First-principles data

zinc-blende GaAs in F-43m, Sn on As's site; r2SCAN with HSE06 band edges; 300 K emission peak width (FWHM) for capture of a CBM electron by the 0 charge state: 0.20 eV
Bi₂Si₃O₉ in P6₃/m, Al on the Si site; r2SCAN with HSE06 band edges (remark: further charges may be stable); 300 K emission peak width (FWHM) for capture of a CBM electron by the 0 charge state: 0.71 eV
α-Si₃N₄, Li on the Si site, site 6c at 0.08 0.51 0; r2SCAN with HSE06 band edges; 300 K emission peak width (FWHM) for capture of a CBM electron by the -2 charge state: 0.70 eV
BaLaAuSeS₂ in Cmcm, Se vacancy; r2SCAN+rVV10 with HSE06 band edges (remark: further charges may be stable); 300 K emission peak width (FWHM) for capture of a CBM electron by the +2 charge state: 0.38 eV
BaTa₂O₆ in P-31m, N on the O site; r2SCAN with HSE06 band edges (remark: further charges may be stable); 300 K emission peak width (FWHM) for capture of a CBM electron by the 0 charge state: 0.79 eV
Zn₃InGaO₆ in R3m, Fe on the Zn site, site 3a at 0 0 0.12; r2SCAN with HSE06 band edges (remark: further charges may be stable); 300 K emission peak width (FWHM) for capture of a CBM electron by the +2 charge state: 0.65 eV
HfZr3O8 in P1, Nb on Hf's site; HSE06; spectral width of the emission at T = 300 K (h⁺ capture, initial q = 0): 0.66 eV
orthorhombic BeSiN₂ in Pna2₁, antisite Si on the N sublattice, site 4a at 0.08 0.62 0.37; r2SCAN with HSE06 band edges (remark: further charges may be stable); spectral width of the emission at T = 300 K (h⁺ capture, initial q = -1): 0.65 eV